Simulation summary

With r2SCAN, we obtain for Hf₃Ti₂Al₃ (space group P6₃/mcm, hexagonal) an absolute value of the spin moment μS at the Ti site (SOC included) of 0.55 μB.